compound & space group & system & theory & remark & result \\
\hline
SiH3(NiPr2) adsorbed on amorphous SiO2 with 4.1 Si-CH3 per nm² & - & coverage 0.69 per nm², intact & r2SCAN+rVV10 & one small patch, and a learned potential made the glass & Bader charge on the adsorbate (net, positive for electron loss) 0.02 e; ΔE_vac on adsorption -0.11 eV \\
HF-induced Si–N bond scission at the Si(OH)2-NH unit of the silicon nitride model ring Si(OH)2NH(SiH2NH) in water & - & 3 additional explicit water molecules, 1 M etchant, direct pathway without adduct formation & r2SCAN-D4/SMD//B3LYP-D4 & this method missed its lab check; ωB97M-V's Si-N barriers are far below those from measured etch rates & Gibbs free energy of activation ΔG‡ at 25 °C for the greatest climb from the reactants or any previously reached minimum (whether or not on the path) 54.8 kJ/mol; base-10 logarithm of the per-bond Eyring rate in s⁻¹ at 25 °C and an etchant concentration of 1 mol L⁻¹ 3.2 \\
3C-SiC & F-43m & vacancy of C next to a vacancy of C, 3C polytype, charge +1, spin 1/2, about Cs symmetry, nucleus: C with 4 Si at 1.87 to 2.02 Å, 3.43 Å from the atom with the most spin, mean of 2 alike & r2SCAN on HSE06 geometries & - & Voronoi atomic spin population ρ 0.048 electrons \\
ionizing electron collision that splits a free OsF molecule to give F + Os⁺ + 2e & - & - & r2SCAN-D4//ωB97X-D3(BJ) & not checked against measurements; includes a large, rough spin-orbit shift & minimum energy thermochemically required for the reaction at 0 K 13.04 eV \\
gaseous P(CF3)2⁺ & - & singlet, rearranged, cation of: bis(trifluoromethyl)phosphorus & ωB97X-D3(BJ) & - & closest P-C distance 1.868 angstrom \\
aluminium & - & B at an interstitial site, most stable configuration on the diffusion path & r2SCAN meta-GGA & the same calculation in PBEsol missed its lab check & Ω_rel 11.0 Å3 \\
gas-phase reaction IrCp(CO)(PF3) → IrCp(PF3) + CO & - & - & a collision-limit estimate on ωB97M-V//PBE0-D3(BJ) & not checked against measurements & log10(k∞,max/s⁻¹) at 200 °C -12.2; log10(k∞,max/s⁻¹) at 300 °C -6.8; log10(k∞,max/s⁻¹) at 400 °C -3.1 \\
TaCl5 on clean Si(100)-p(2×2) with buckled dimers & - & coverage 0.85 per nm², reacted: split into TaCl4 (on Si) and Cl (on Si), 1 Ta-Cl bond opened & r2SCAN+rVV10 & this method missed its lab check; other products may be lower & energy of reactive adsorption from the gas phase, negative for exothermic adsorption -2.43 eV \\
B substituting for Si at the coincidence interface of tetragonal MoSi2(110) with β-Si3N4(0001) & - & one solute atom per 0.53 nm², with Si3N4 strained 3.1% and 2.8% to fit a 3:1 surface-cell match at 29.9° rotation & r2SCAN meta-GGA & not checked against measurements; an idealized interface, with no sites tried inside the Si3N4; may not be fully relaxed; the fracture surfaces are metastable; includes a transfer of charge that parted faces wouldn't have & surface segregation energy from a substitutional site in bulk MoSi2 to the Si3N4 fracture surface (negative if favorable) 0.44 eV \\
Ge(100)-(2×1), with one OH and one H on each dimer, and every OH on the same side of the row & - & band of the rock of CH3 bonded to N (the higher in wavenumber of 2 such; 3 modes per cell) at the reacting site after the step O-H* + Hf(NEtMe)4 → O-Hf(NEtMe)3* + HNEtMe, 1.3 nm² cell & GGA-PBEsol & the product may have lower forms & harmonic freq. (intensity-weighted avg.) 1214 cm-1 \\
gaseous Hf(NH2)3 & - & name: triamidohafnium & ωB97M-V without VV10//ωB97X-D3(BJ) & - & magnitude of the dipole moment 0.01 D \\
gaseous AsO2 & - & name: arsenic dioxide & CCSD(T)//ωB97X-D3(BJ) & not checked against measurements & vertical IP 11.45 eV; adiabatic ionization energy 10.66 eV; EA_v 3.32 eV; EA_ad 3.55 eV; VDE (anion) 3.68 eV \\
dissociative electron capture by gaseous CBrI to give CBr + I⁻ & - & - & B2GP-PLYP-D3(BJ)//ωB97X-D3(BJ) & not checked against measurements & minimum energy thermochemically required for the reaction at 0 K -0.92 eV \\
single gas-phase pair of neutral Mn and Y atoms & - & lowest-energy electronic solution found, vs. two non-interacting atoms & scalar-relativistic MP2 & not checked against measurements; far from CCSD(T), as second order isn't enough & interaction energy at a separation of 1.2 Å 32.48 eV; interaction energy at a separation of 1.3 Å 16.27 eV; interaction energy at a separation of 1.4 Å 6.097 eV; interaction energy at a separation of 1.5 Å 0.672 eV \\
the gas-phase reaction GaH2(NHMe) → GaH + MeNH2 & - & - & PBE0-D3(BJ) & - & magnitude of the imaginary vibrational frequency at the first-order saddle point 1428 cm-1; breaking Ga-H bond length in the transition state 1.626 angstrom; breaking Ga-N bond length in the transition state 2.006 angstrom; N-H distance of the forming bond at the TS 1.529 angstrom \\
an isolated pair of neutral Cl and K atoms & - & lowest electronic state found, relative to the separate atoms & scalar-relativistic MP2 & not checked against measurements & interaction energy at a separation of 1 Å 87.07 eV; interaction energy at a separation of 1.1 Å 57.11 eV; interaction energy at a separation of 1.2 Å 39.10 eV; interaction energy at a separation of 1.3 Å 28.50 eV; interaction energy at a separation of 1.4 Å 20.40 eV; interaction energy at a separation of 1.5 Å 13.87 eV \\
a-InGaZnO4 model prepared by cooling at 3 K/ps & - & O atom (bonded to 2 In and 2 Zn; 2.83 Å from the defect) at an O vacancy holding two H (charge +2; as one H on metal and a hydroxyl; the missing O was bonded to 2 In and 1 Zn; nearest metals In at 2.1 Å, Zn at 2.1 Å, In at 2.2 Å, Ga at 2.9 Å and Zn at 3.4 Å) & HSE06 on r2SCAN geometries & such values missed their lab check; a learned potential made the glass & ¹⁷O QCC (C_Q) -2.48 MHz \\
V_O + N near the interface of a-Al2O3 on a-InGa3Zn2O8 & - & z = 4.9 Å into amorphous InGa3Zn2O8, with z = 0 at interface 1 & r2SCAN meta-GGA & one site in one model; shallow levels aren't counted; includes a wider rearrangement of the stack & stable defect charge at E_F − E_V = 0, with E_V that of a-InGa3Zn2O8 3 e; equilibrium defect charge in the n-type limit, E_F = E_C of amorphous InGa3Zn2O8 -1 e \\
titanium trialuminide & I4/mmm, #139 & freestanding 1.07-nm-thick (001)-oriented thin film, D022 structure, 5 atomic layers, both faces Al-terminated & r2SCAN meta-GGA & this method missed its lab check on elements' work functions & work function Φ 4.23 eV \\
Nb3Si2 & P4/mbm, #127 & - & rev-vdW-DF2 & - & E_f -0.62 eV per atom \\
interstitial vanadium inside the layer in free-standing monolayer 2H-MoS2 & - & - & HSE06 hybrid DFT & the same atoms are lower as another defect; such values missed their lab check & charge-state transition level (+/0) referenced to the VBM 0.73 eV; charge-state transition level (+/0) under the CBM 1.49 eV; defect level ε(+1/0) with respect to the vacuum level -5.65 eV; charge-state transition level (0/-) referenced to the VBM 1.39 eV; charge-state transition level (0/-) under the CBM 0.83 eV; defect level ε(0/-1) with respect to the vacuum level -4.99 eV \\
gaseous Zr2(acac)2(OiPr)6 in the saturated vapor over solid Zr2(acac)2(OiPr)6 & - & molecular solid crystallizing in P-1, primitive cell containing 1 formula unit & r2SCAN+rVV10//rev-vdW-DF2 & the same calculation in rev-vdW-DF2 missed its lab check on differences between like compounds; melting and decomposition are ignored; the volume may be wrong, to judge by measurements & amount fraction at the temperature at which the equilibrium vapour pressure is 1 Torr 1 \\
decomposition of surface-bound C2H5 to surface-bound C2H4 and hydrogen adatom on Ru(0001) & - & - & harmonic transition-state theory on RPBE//rev-vdW-DF2 & - & lg(k_fwd/s⁻¹) at 200 °C 9.6; lg(k_fwd/s⁻¹) at 300 °C 10.1; lg(k_fwd/s⁻¹) at 400 °C 10.5; common logarithm of the rate constant of the back reaction in s⁻¹ per site, at 300 °C and unit coverages 7.7 \\
amorphous In-Zn oxide (In:Zn = 2:1) & - & O atom (bonded to 1 In and 3 Zn; 3.28 Å from the defect) at an O vacancy (charge 0; the missing O was bonded to 2 In and 2 Zn; nearest metals In at 1.7 Å, Zn at 2.2 Å, In at 2.4 Å, Zn at 2.6 Å and Zn at 3.3 Å) & LAK on r2SCAN geometries & such values missed their lab check; a learned potential made the glass & ¹⁷O QCC (C_Q) -2.51 MHz \\
polar orthorhombic (Pca21) Hf0.5Zr0.5O2 with Pb on 3.12% of the cation sites and compensating vacancies on 1.56% of the O sites & - & stress-free, one quasi-random Zr16Hf15PbO63 cell & GGA-PBEsol & not checked against measurements & bulk modulus (Voigt–Reuss–Hill average) 199 GPa; Hill shear modulus, G_H 101 GPa \\
bare α-Al2O3 (0001) substrate & - & Ta atom (bonded to 5 Cl, and to 3 O of the surface) of intact adsorbed TaCl5, coverage = 0.73/nm2 & PBEsol ΔSCF on r2SCAN+rVV10 geometries & its lab check passed, but had no case like this; its calibration, in a metal, may not carry over; less sure, as electrons probably drifted into a level that the hole pulls down; less sure for a transition metal in a compound & binding energy E_b of the tantalum 4f7/2 level with respect to the vacuum level of the surface without adsorbates (calibrated to one measured line) 31.78 eV \\
the gas-phase ligand exchange RhCp(CO)2 + Al(CH3)3 → Rh(CH3)(CO)2 + Al(CH3)2Cp & - & - & CCSD(T)//ωB97X-D3(BJ) & not checked against measurements & H(products) − H(reactants) at 298 K 173.5 kJ/mol \\
self-trapped holes (a peroxide at charge +2) in amorphous In-Ga oxide (In:Ga = 1:1) & - & Fermi level at the conduction band minimum, against the perfect film & r2SCAN meta-GGA & a learned potential made the glass; not checked against measurements, and a related check on crystals missed & standard deviation over sites at the top of the valence band of the formation energy (charge +2) 0.52 eV \\
Co(C2H8N2)(H2O)4³⁺ (aq) & - & octahedral, singlet, ligand bound by 2 amine N; ligand, in any protonation state: ethylenediamine & ωB97M-V/SMD//B3LYP-D4 with no outer waters & - & highest occupied orbital eigenvalue ε_H -12.278 eV; lowest unoccupied molecular orbital (LUMO) energy (state may be diffuse) -0.971 eV; solvation energy ΔE_solv in implicit solvent -1903.2 kJ/mol; total dipole moment (COM origin) 2.85 D \\
gaseous SiH2I⁻ & - & singlet, anion of: iodosilyl radical & ωB97X-D3(BJ) & - & centre-to-ligand Si–H distance 1.530 angstrom; Si–I interatomic distance 2.624 angstrom; H–Si–H angle 93 °; bond angle ∠(H–Si–I) 93 ° \\
formation of Mo(NH3)* and (CH3)3CN* from Mo((CH3)3CN)(NH3)* on the Mo/N-terminated (001) facet of β-phase Mo2N & - & - & rev-vdW-DF2 & this method puts whole depositions too far uphill & reaction energy for separately adsorbed reactants and products 0.14 eV \\
polar orthorhombic (Pca21) Hf0.5Zr0.5O2 with uncompensated vacancies on 3.12% of the O sites & - & stress-free, one quasi-random Hf16Zr16O62 cell, uniform polarization reversal with the polar and spacer layers swapping roles & r2SCAN+rVV10 & this method missed its lab check; real films switch at far lower fields & intrinsic coercive field from the maximum slope of the switching path, forward 15.1 MV/cm; theoretical intrinsic coercivity from the steepest slope of the polarization-reversal path, backward 11.3 MV/cm \\